DFT results

Compound	Symmetry	Case	Theory	Result
tungsten boride W2B	I4/mcm	Al on the W site (Al_W), site fraction 1/16	r2SCAN	lattice parameter along the a axis 5.559 Å; unit-cell edge length c 4.732 Å; doped-site bond distance d_avg, averaged over the 15 nearest neighbours 2.753 Å; atomic volume change ΔΩ/Ω_0 -0.640 %
Mg-In-Al compound Mg5In6Al	Immm	-	r2SCAN	lattice parameter along the a axis 4.538 Å; cell length b 8.724 Å; unit-cell edge length c 13.61 Å; crystal density 5.163 g cm⁻³; average nearest-neighbour interatomic distance 3.115 Å; minimum distance between any two atoms 3.088 Å
Fe2GeSi	P4/mmm	Sb substituting for Si, 1 in 8	r2SCAN	lattice parameter along the a axis 2.821 Å; unit-cell edge length c 5.666 Å; doped-site bond distance d_avg, averaged over the 8 nearest neighbours 2.485 Å; atomic volume change ΔΩ/Ω_0 3.432 %
In7P2Sb5	Cm	-	r2SCAN	lattice parameter along the a axis 7.805 Å; cell length b 4.503 Å; unit-cell edge length c 25.96 Å